First-principles data

Task: estimate the PBEsol+SOC result for MgRuCo2C in P4/mmm (+3% biaxial strain in the (001) plane).
Answer: density of states within about 0.2 eV of the Fermi level 0.973 states/eV per atom, largest spin moment on one atom 0.944 μB and largest orbital moment on one atom, in size 0.035 μB

Q: What does hybrid DFT (HSE06) give for orthorhombic Hf1 Mg1 N1 Sn1 in Cmcm (on the lattice of HfSnZnN)?
A: The density of states within about 0.2 eV of the Fermi level is 0.269 states/eV per atom.

Task: estimate the LAK result for rhombohedral Co2 Sn4 Zn1 in R-3m.
Answer: density of states within about 0.2 eV of the Fermi level 0.447 states/eV per atom

Task: estimate the TASK result for orthorhombic Ge6 Mo1 Ti2 in C222 (-0.5% biaxial strain in the (001) plane).
Answer: density of states within about 0.2 eV of the Fermi level 0.288 states/eV per atom

Task: estimate the DFT (PBEsol) result for MoRh2Al5 in Cm.
Answer: density of states within about 0.2 eV of the Fermi level 0.424 states/eV per atom

Q: What does revTPSS give for orthorhombic S1 Te1 V1 in I2<sub>1</sub>2<sub>1</sub>2<sub>1</sub>?
A: The density of states within about 0.2 eV of the Fermi level is 0.657 states/eV per atom, the spin polarisation near the Fermi level is 99.95 % and the largest spin moment on one atom is 1.291 μB.

Task: estimate the PBEsol+SOC result for WRh7 in Fm-3m.
Answer: density of states within about 0.2 eV of the Fermi level 0.947 states/eV per atom

Q: What does DFT (PBEsol) give for trigonal Co4 Fe2 Mn1 Pt2 in P3m1 (+2% biaxial strain in the (0001) plane)?
A: The density of states within about 0.2 eV of the Fermi level is 1.166 states/eV per atom, the spin polarisation near the Fermi level is -37.03 %, the largest spin moment on one atom is 2.793 μB, the energy relative to the unstrained cell is 8.619 meV/atom and the mean in-plane stress, positive in tension is 6.112 GPa.

Task: estimate the DFT-LDA result for tetragonal Co4 Nb1 Ti5 in P4/mmm (at 9 GPa).
Answer: density of states within about 0.2 eV of the Fermi level 1.187 states/eV per atom and largest spin moment on one atom 0.000 μB

Task: estimate the DFT (PBEsol) result for rhombohedral Ba1 Ir1 La2 in R-3m (-0.5% biaxial strain in the (0001) plane).
Answer: density of states within about 0.2 eV of the Fermi level 0.917 states/eV per atom, energy relative to the unstrained cell 0.325 meV/atom and mean in-plane stress, positive in tension -0.311 GPa

Task: estimate the DFT (r2SCAN) result for tetragonal Mo5 Ti3 in P4/mmm.
Answer: density of states within about 0.2 eV of the Fermi level 1.061 states/eV per atom, shear modulus (Hill average) 56.00 GPa, Young's modulus (Hill average) 153.3 GPa, elastic constant C11 344.3 GPa, elastic constant C12 117.4 GPa and elastic constant C13 132.8 GPa

Task: estimate the r2SCAN+rVV10 result for monoclinic Co1 Ge1 O2 in Cm (on the lattice of MnGeO2).
Answer: density of states within about 0.2 eV of the Fermi level 0.926 states/eV per atom and largest spin moment on one atom 2.457 μB